N on O's site in amorphous InGaZnO4 of low density (5.53 g/cm³), at an O site originally bonded to Ga at 1.81 Å, Ga at 1.90 Å, In at 2.14 Å | DD-PBE0 (remark: a learned potential made the glass; not checked against measurements, and a related check on crystals missed; a single hole may be bound too weakly; one site in one model) | (+/0) charge transition level below the CBM: 1.87 eV | (0/−) charge transition level below the CBM: 1.00 eV | (+/0) charge transition level above the VBM: 1.77 eV | (0/−) charge transition level above the VBM: 2.64 eV
monoclinic HfO2 (space group P21/c), C on O's site next to Sn on Hf's site, charge +4, at a 3-fold site of O, C1 symmetry | PBEsol at r2SCAN's lattice | average distance between the defect C atom and 3 neighboring O atoms: 1.294 Å
H_i near the a-HfO2/a-InGa3Zn2O8 interface, 6.3 Å into the amorphous InGa3Zn2O8 from interface 1, bonded to 1 O at charge +1, bonded to 1 Ga + 1 Zn at charge -1 | HSE (remark: one site in one model) | net spin magnetic moment in charge state +1: 0.00 μ_B | distance from the H atom to its nearest bonded neighbor, O, in the +1 charge state: 0.976 Å | atomic charge of H in the intrinsic atomic orbital basis, charge state +1: 0.37 e
YAl3N4 (space group #8), Y-site Cu (CuY), an ordered alloy | HSE (remark: this method missed its lab check on levels) | zero-phonon energy for electron capture at a centre of charge 0: 2.35 eV | relaxation energy for electron capture in charge state 0: 0.54 eV | average phonon energy ⟨ħω⟩ for electron trapping at a defect of charge 0: 74 meV | lower limit of the Huang-Rhys parameter for electron capture at q = 0: 7.3 | configuration-coordinate crossing-point barrier for electron capture by the 0 charge state: 1.53 eV | PL peak position for radiative electron capture by the 0 charge state: 1.81 eV
hydroxylated monoclinic ZrO2(-111), with 4.5 bridging OH per nm², reaction O-H* + MoCl5 → O-MoCl4* + HCl, 1.33 nm² cell, gas at 10 Pa | transition-state theory on r2SCAN+rVV10 (remark: this method missed its lab check on sticking probabilities; a lower path may exist; with estimated vibrations) | log10 of the rate constant of the reverse reaction in s⁻¹ at 250 °C: 1.1 | decadic logarithm of the reaction probability per incident molecule at 250 °C: 0.0
CH3CCH* + O* -> CH2CCH* + OH* on Mo (110) | RPBE//rev-vdW-DF2 (remark: not checked against measurements) | reaction energy E_rxn, non-interacting separate adsorbates: 1.32 eV
(100)-oriented silicon (2x1 reconstruction, each dimer atom passivated by one hydrogen atom), ordered monolayer of the alkyne C12H5F17 (Si-H* + R-C≡CH → Si-CH=CHR*, R = 1H,1H,2H,2H-perfluorodecyl) | BEEF-vdW on rev-vdW-DF2 geometries (remark: not checked against measurements; a small difference, which magnifies errors) | differential reaction energy per molecule from 2.26 to 3.38 molecules/nm² (negative = favorable): -2.7 eV
gaseous IrH2⁻, singlet, anion of: iridium dihydride | ωB97X-D3(BJ) (remark: a ground state's spin is unsure) | net Hirshfeld charge on the Ir atom: -0.74 e | per-atom H Hirshfeld charge: -0.13 e
Ru (0001), bare, reaction Ru(EtCp)2 → C14H17Ru* + H* (by C-H scission; Ru(EtCp)2 = bis(ethylcyclopentadienyl)ruthenium) at a full inhibitor layer of butanal (bound by butanal → C4H7O* + ½ H2; 3.8 per nm²), 1.57 nm² cell, gas at 10 Pa | transition-state theory on optB88-vdW//r2SCAN+rVV10 (remark: not checked against measurements; the inhibitors move aside, over an unknown barrier; with estimated vibrations) | E_a(from adsorbed state, 250 °C) in the Arrhenius rate law: 1.33 eV | log10(k/s⁻¹) from the adsorbed state at 250 °C: 0.0 | log10 of the rate constant of the reverse reaction in s⁻¹ at 250 °C: 8.1 | decadic logarithm of the reaction probability per incident molecule at 250 °C: -10.0
zinc-blende boron phosphide (space group #216), Si interstitial (Si_i), charge +2, no free-carrier scattering, 1e20 defects/cm³ | PBEsol (partly with r2SCAN force constants) + T-matrix and Boltzmann transport (remark: the same calculation in r2SCAN missed its lab check on dopants that give free carriers; from a small supercell, whose images affect the defect strongly; the force constants are rough) | κ_L (300 K, boundary MFP 20 nm): 24.5 W/mK | κ_L (300 K, boundary MFP 100 nm): 51.6 W/mK | κ_L (300 K, boundary MFP 1000 nm): 97.2 W/mK
gaseous BMeF2, name: difluoro(methyl)borane | binary-encounter-Bethe (BEB) theory on Hartree-Fock orbitals with an ωB97M-V threshold (remark: not checked against measurements) | total cross section for ionization by electron impact at 200 eV: 5.23 Å² | total cross section for ionization by electron impact at 500 eV: 3.33 Å² | total cross section for ionization by electron impact at 1000 eV: 2.09 Å²
(0001) surface of β-Si3N4 with 6.0 OH and 6.0 NH groups per square nanometre, reaction N-H* + hexyne → N-(hexyne·H)* (hexyne = 3-hexyne), 1.50 nm² cell | optB88-vdW//r2SCAN+rVV10 (remark: not checked against measurements; the slab has a lower form) | energy of the adsorbed products relative to the separated reactants: -0.42 eV
CH2NCH on Mo/N-terminated β-Mo2N(001) | rev-vdW-DF2 (remark: this method missed its lab check; the program warned about an electronic state) | formation energy E_f with respect to gaseous CH4, NH3 and H2: 1.25 eV
graphite(0001) surface, one impact of a neutral 5 eV Ar atom, incident at 60° from the normal, on a line that passes 1.62 Å from C at the top and 0.99 Å from C at the top, slab at 0 K, at the moment of the greatest force on the projectile | r2SCAN+rVV10 on r2SCAN geometries (remark: not checked against measurements; one trajectory, not a mean) | potential energy referenced to the undisturbed surface and a distant projectile: 0.86 eV
wurtzite AlN co-doped with Mg (25% of cation sites) and Ta (12.5% of cation sites), (0001) film at +1% biaxial strain, one quasi-random Al30Mg12Ta6N48 cell | DFT-LDA (remark: the same calculation in r2SCAN+rVV10 missed its lab check) | in-plane optical dielectric constant (perpendicular to c): 5.14 | out-of-plane optical dielectric constant (parallel to c): 5.60
Mg + W system (two neutral atoms in free space), lowest electronic state found, spin-unrestricted | scalar-relativistic r2SCAN | ⟨S²⟩ at 2 Å: 12.02 | ⟨S²⟩ at 2.2 Å: 12.02 | ⟨S²⟩ at 2.4 Å: 12.02 | ⟨S²⟩ at 2.6 Å: 12.03
amorphous In-Ga-O with In:Ga = 2:1, In atom (bonded to 6 O; 3.20 Å from the defect) at interstitial H (charge -1; as a hydroxyl; nearest metals Ga at 2.4 Å, In at 2.7 Å, In at 2.8 Å, In at 2.8 Å and In at 3.2 Å) | r²SCAN (remark: such values missed their lab check, which had only other elements; a learned potential made the glass; it may ionize in a larger cell; metals trap two of the electrons, and in HSE06 such forms are almost never as stable as charge +1) | ¹¹⁵In quadrupolar coupling constant C_Q: -189 MHz | quadrupole asymmetry parameter η: 0.79
bare C54-TiSi2(001), surface Si atom (bonded to 2 Si and 4 Ti, and to C of the adsorbate; level with the adsorbate-free surface's top heavy atom) beside intact adsorbed HCOOH, coverage 0.64 per nm² | r2SCAN+rVV10 (remark: the thin slab distorts; the surface is metastable, as it has a lower form) | smallest bonded Si–Si distance: 2.51 Å | length of the longest silicon–silicon bond: 2.52 Å | smallest bond length d(Si–Ti): 2.62 Å | longest Si–Ti bond length: 2.92 Å | surface–adsorbate Si–C bond length: 1.96 Å
H_i near the a-Al2O3/a-InGaZn4O7 interface, 1.2 Å into the amorphous InGaZn4O7 from interface 1, bonded to 1 O at charge +1, bonded to 1 In at charge -1 | HISS (remark: one site in one model; one charge is only metastable; the glass itself may hold the carrier; its depth differs with its charge; the same calculation in HSE06 missed its lab check) | ε(+1/-1) − E_VBM, a-InGaZn4O7: 3.98 eV
(101) face of alpha-cristobalite (SiO2) bearing 4.9 silicon-bonded CH3 groups per square nanometer, F atom (in FXe; bonded to Xe) of reacted XeF2 (split into CH3FXe (with CH3 from the slab, with no bond to the surface) and F (on Si)), coverage 0.61 per nm² | HSE06 ΔSCF on r2SCAN+rVV10 geometries (remark: its lab check passed, but had no case like this; other products may be lower) | F 1s XPS peak position on a binding-energy scale zeroed at the adsorbate-free surface's vacuum level and calibrated with one measured line: 686.92 eV
splitting of an adsorbed CH species into atomic C and atomic H, both adsorbed on W(110) | harmonic transition-state theory on rev-vdW-DF2 (remark: this method missed its lab check on barriers) | log10(k_1/s⁻¹), forward step, T = 200 °C: 0.6 | log10(k_1/s⁻¹), forward step, T = 300 °C: 2.8 | log10(k_1/s⁻¹), forward step, T = 400 °C: 4.4 | 300 °C reverse rate constant per site at unit coverages, log10(k/s⁻¹): 3.3
S substituting for Al at the (211) twin boundary in θ-CuAl2, 2.71 solute atoms per nm² | r²SCAN (remark: may include another fault beside the boundary) | shortest sulfur-copper distance: 2.35 Å | shortest sulfur-aluminum distance: 2.36 Å | Bader charge q_B of the S impurity: -1.63 e | expansion normal to the boundary relative to the clean boundary: 0.08 Å
SiO2 model cluster Si(OSiH3)3-OH at the first transition state of its silicon–oxygen bond cleavage by H3PO4 in aqueous medium, 3 further explicit waters, etchant at 1 mol/L, associative path; at this point: Si-O forms | ωB97M-V/SMD//B3LYP-D4 | bond order (Wiberg) of the Si–O linkage to the departing fragment: 0.71 | IAO net charge q(Si) of the central atom: 1.88 e | IAO charge on the leaving O: -0.86 e | Wiberg bond order (WBO) of the forming silicon–oxygen bond: 0.27
polar orthorhombic (Pca21) ZrO2 with N on 3.12% of the anion sites and compensating vacancies on 1.56% of the O sites, (001) film at -2% biaxial strain, Zr32O61N2 cell, single domain, axis 1 the long one and 3 along the polarization as counted from fluorite | r2SCAN+rVV10 | C33 (clamped-ion): 443 GPa
short-circuited TaN(111)/Hf0.5Zr0.5O2(001)/TaN(111) capacitor with a polar Pca2_1 film and Ta-terminated electrodes, 8 cation planes thick, ordered alloy, rock-salt TaN strained to fit the film, abrupt single-domain model, polarization counted from cubic fluorite | LDA on r2SCAN+rVV10 geometries (remark: the same calculation in HSE06 missed its lab check; an electrode reconstructed) | n-type SBH (polarization away from the interface): 0.86 eV | electron barrier height for polarization directed toward the interface: 1.43 eV | p-type SBH (polarization away from the interface): 3.15 eV | p-type SBH (polarization into the interface): 2.58 eV
Lu3Cu3Ga8 (space group Immm), r2SCAN structure, axes a < b < c | HSE06 + Boltzmann transport with a constant mean free path (remark: the same calculation in r2SCAN missed its lab check; the mean Hall coefficient's sign depends on the scattering that is assumed) | ordinary R_H at 295 K (H ∥ a, low-field limit, negative if electron-like): -2.51 ×10⁻¹⁰ m³/C | ordinary R_H at 295 K (H ∥ b, low-field limit, negative if electron-like): -4.58 ×10⁻¹⁰ m³/C | 295 K low-field ordinary Hall coefficient (B along c, electrons negative, holes positive): 2.83 ×10⁻¹⁰ m³/C | directional mean of the ordinary Hall coefficient for ω_cτ ≪ 1 at 295 K (R_H < 0 for electrons): -1.42 ×10⁻¹⁰ m³/C
ferroelectric orthorhombic (Pca2_1) HfO2 with 3.12% uncompensated oxygen vacancies (per O site), stress-free, Hf32O62 cell | r2SCAN+rVV10 (remark: not checked against measurements) | mean strain-clamped static permittivity, electronic plus ionic: 21.2 | ε_∞ (mean): 5.08 | ε_aa(0) at fixed strain, a being the long axis: 19.1 | constant-strain static dielectric constant, b-axis component: 23.0 | static dielectric constant parallel to the polarization axis c at constant strain: 21.5
cerium-doped tetragonal-phase ZrO2 (P42/nmc), doping level 6.25% of cation sites, clamped to the polar phase's (001) plane at -1% biaxial strain, in its own lowest orientation, one quasi-random Zr30Ce2O64 cell | GGA-PBEsol (remark: the same calculation in r2SCAN+rVV10 missed its lab check) | mean strain-clamped static permittivity, electronic plus ionic: 46.5 | static ε_zz at fixed strain, z along the film normal and the fourfold axis normal to z: 61.1 | smallest principal static relative permittivity, strain-clamped: 20.9 | intermediate principal low-frequency dielectric constant at constant strain, ionic plus electronic: 57.5 | highest principal static k value at fixed strain: 61.1
amorphous In-Ga-O with In:Ga = 1:5, O atom (bonded to 3 Ga; 2.60 Å from the defect) at an O vacancy holding one H (charge +1; as H on metal; the missing O was bonded to 3 Ga; nearest metals Ga at 1.8 Å, Ga at 2.2 Å, Ga at 2.3 Å, Ga at 2.8 Å and Ga at 3.4 Å) | r²SCAN (remark: not checked against measurements; a learned potential made the glass; without the cell's charged background, about 0.2 eV higher per unit of positive charge; with the core hole its sign may differ) | ΔE_B(O 1s, initial state) with respect to the pristine-film O average: 0.48 eV | ΔE_B(O 1s, initial state) with respect to the same site in the defect-free cell: 0.40 eV
alpha-alumina, Al-site Sn (SnAl), charge 0, spin 1/2, about C3 symmetry, nucleus: O with 3 Al at 1.82 to 1.93 Å and 1 Sn at 2.07 Å, 2.07 Å from the atom with the most spin, mean of 3 alike | r2SCAN on HSE06 geometries (remark: this charge is never the stable one; in a test radical the isotropic part was over 25% off the all-electron value) | ¹⁷O A_iso: -139 MHz | b(¹⁷O) in A∥ = a + 2b: -21.8 MHz
TiCl4 adsorbate on the clean (110) face of rutile-structured TiO2, coverage 0.87 per nm², reacted: split into TiCl2 (on O) and 2 × Cl (on Ti), 2 Ti-Cl bonds opened | ωB97M-V//r2SCAN+rVV10 (remark: not checked against measurements; depends on the slab's thickness; other products may be lower) | reactive adsorption energy from the gas (negative if exothermic): -2.22 eV
anion dissociation (TiBr4⁻ → TiBr3⁻ + Br, gas phase) | ωB97M-V//ωB97X-D3(BJ) (remark: not checked against measurements; unsure, as CCSD(T) disagrees) | reaction energy for dissociation at 0 K: 3.67 eV